First-principles data

Within r²SCAN+rVV10 shifted to the HSE06 gap, KInGa$_{2}$Cl$_{8}$ (space group P-3m1, No. 164) is found to have a long-wavelength refractive index of 1.63, a high-frequency dielectric constant ε$_{∞}$ of 2.67, an index of refraction n for 589 nm light of 1.66, a birefringence in the long-wavelength limit of 0.026, a birefringence Δn at 589 nm of 0.026 and an Abbe's number of 30.
CaAg$_{2}$Sn (space group Pmmn, No. 59) was studied in DFT-r2SCAN, where its density of states at the Fermi energy including spin-orbit interaction equals 0.23 per eV per atom.
Ba2CdZnO2Se2 (space group P3m1) was studied in DFT-r2SCAN, where its O 2p orbital occupancy per atom equals 5.4, its centroid of the occupied O 2p PDOS (E$_{VBM}$ = 0) equals -1.29 eV, its Se 4p orbital occupancy per atom equals 5.3 and its centroid of the occupied Se 4p PDOS (E$_{VBM}$ = 0) equals -1.63 eV.
Mg$_{3}$Zn$_{3}$Ga (space group C2/m, No. 12) was studied in DFT-r2SCAN, where its nearest-neighbour Zn–Zn distance equals 2.54 angstrom, its shortest Zn–Ga bond length equals 2.57 angstrom, its shortest Mg–Ga bond length equals 2.77 angstrom and its shortest Mg–Zn bond length equals 2.77 angstrom.
Within DFT-r2SCAN, Sr2Ag2Al (space group C2/m) is found to have an Ag 4d orbital occupancy per atom of 9.9, an occupied Ag 4d band centre relative to E$_{F}$ of -5.14 eV, an Al 3p orbital occupancy per atom of 2.8 and an occupied Al 3p band centre relative to E$_{F}$ of -2.00 eV.
Within DFT-r2SCAN, Ag$_{2}$Cr$_{3}$NbS$_{8}$ (space group P222$_{1}$, No. 17) is found to have a hole effective mass along the a axis of 0.30 m_e, a hole eff. mass (c direction) of 0.94 m_e and a hole effective mass along the b axis of 2.3 m_e.
Within r²SCAN+rVV10, Sr$_{4}$N$_{2}$ICl (space group R-3m, No. 166) is found to have a m$_{e}$* in the ab plane of 0.52 m_e and an electron effective mass along [001] of 0.58 m_e.
Within DFT-r2SCAN, PdCu$_{2}$Al$_{4}$ (space group I4/mmm, No. 139) is found to have a product of resistivity and electron mean free path along the least favourable axis of 13.0 ×10⁻¹⁶ Ω m².
Within DFT-r2SCAN, CaPd$_{4}$AuSn$_{2}$ (space group R-3m, No. 166) is found to have an imaginary part of the interband dielectric function at 0.5 eV of 62, an imaginary part of the interband dielectric function at 0.75 eV of 38, an imaginary part of the interband dielectric function at 1 eV of 19, an imaginary part of the interband dielectric function at 1.25 eV of 13, an imaginary part of the interband dielectric function at 1.5 eV of 9.7 and an imaginary part of the interband dielectric function at 2 eV of 10.
Within DFT-r2SCAN, CaMo$_{2}$B$_{6}$ (space group Immm, No. 71) is found to have a ħω_p of 4.88 eV, a root mean square (RMS) electron velocity on the Fermi surface of 5.37 ×10⁵ m/s, a resistivity–mean free path product (ρλ) of 11.9 ×10⁻¹⁶ Ω m², a ħω_p,min of 4.62 eV, a maximum Drude plasma frequency of 5.33 eV and a ρ × λ (best axis) of 9.78 ×10⁻¹⁶ Ω m².
Within DFT-r2SCAN, TaIrGa (space group P-6m2, No. 187) is found to have a bulk modulus B of 245 GPa.
Within DFT-HSE06, CeMnPuO$_{6}$ (space group P4$_{2}$nm, No. 102) is found to have a calculated bandgap of 2.09 eV.
Within DFT-r2SCAN, Sr$_{2}$Pd$_{3}$Ag (space group R-3m, No. 166) is found to have an imaginary part of the interband dielectric function at 3 eV of 10 and an imaginary part of the interband dielectric function at 5 eV of 4.9.
Within GW (G0W0 from r²SCAN), SrSnSe$_{2}$ (space group Cm, No. 8) is found to have a calculated bandgap of 0.92 eV.
Mg$_{5}$TiIn$_{2}$ (space group Amm2, No. 38) was studied in DFT-r2SCAN, where its avg. spin mag. moment per Ti (own + induced) equals 1.95 μB.
Within DFT-r2SCAN, Mn$_{6}$AlSi (space group P4/mmm, No. 123) is found to have an optical dielectric constant (real part, 633 nm) of 5.7 and an absorptive part ε$_{2}$ of the complex permittivity for 633 nm light of 22.